| Formula | Case | Functional | Remark | Result |
|---|---|---|---|---|
| NbCl5 adsorbed on amorphous HfO2 with 6.7 OH per nm² | coverage 0.84 per nm², intact | RPBE-D3//r2SCAN+rVV10 | not checked against measurements; one small patch, and a learned potential made the glass; a bond of the surface opens | adsorption energy, negative when adsorption is favourable -1.98 eV |
| SiMe3Cl adsorbed on α-cristobalite SiO2(101) with 4.9 Si-CH3 per nm² | undissociated, 0.61 molecules/nm² | HSE06-D3//r2SCAN+rVV10 | not checked against measurements | adsorption energy, negative when adsorption is favourable -0.40 eV |
| Ta((CH3)3CN)(N(CH3)2)3 adsorbed on N-terminated ε-TaN(10-11) | - | optB88-vdW//rev-vdW-DF2 | the same calculation in rev-vdW-DF2 missed its lab check; some starts fell apart, so it may be short-lived | surface binding energy of the adsorbate, E<sub>b</sub> (negative if bound) -4.31 eV; ΔE<sub>f</sub> [Ta(s), CH<sub>4</sub>(g), NH<sub>3</sub>(g), H<sub>2</sub>(g) reference] 3.06 eV |
| MeOH adsorbed on bare Ta(110) | coverage 0.81 per nm², intact | vdW-DF2 | the same calculation in r2SCAN+rVV10 missed its lab check; at best metastable, as a reacted form is lower in r2SCAN+rVV10 | adsorption energy, negative when adsorption is favourable -0.67 eV |
| HCl on Cl-covered, Si-terminated TiSi<sub>2</sub>(111) (C54 phase, Cl coverage 10.3 nm⁻²) | periodic surface cell of 1.36 square nanometres | RPBE//rev-vdW-DF2 | the same calculation in rev-vdW-DF2 missed its lab check on clean surfaces; the surface itself rearranges; the layer rearranges into a lower form than its reference; an adsorbed state may be short-lived; the layer has a lower arrangement that the search missed; may include a further rebuilding of the surface | surface binding energy of the adsorbate, E<sub>b</sub> (negative if bound) 0.08 eV; change in E<sub>ads</sub> with respect to the pristine surface (positive = less strongly bound) 0.05 eV |
| Mo(NMe2)4 adsorbed on amorphous Al2O3 with 7.2 OH per nm² | undissociated, 0.90 molecules/nm² | ωB97M-V//r2SCAN+rVV10 | not checked against measurements; one small patch, and a learned potential made the glass; the surface is metastable, as it has a lower form; at best metastable, as a reacted form is lower in r2SCAN+rVV10 | adsorption energy, negative when adsorption is favourable -1.66 eV |
| atomic Cl adsorbed on bare 4H-SiC(11-20) | adsorbate loading of 0.93 per nm² | HSE06-D3//r2SCAN+rVV10 | the same calculation in r2SCAN+rVV10 missed its lab check | adsorption energy, negative when adsorption is favourable -3.52 eV; adsorption energy per half Cl<sub>2</sub> molecule consumed, free Cl<sub>2</sub> as reference -2.20 eV |
| Ti(NMe2)4 adsorbed on a free monolayer of MoS2 | undissociated, 0.72 molecules/nm² | r2SCAN+rVV10 | not checked against measurements | adsorption energy, negative when adsorption is favourable -0.69 eV |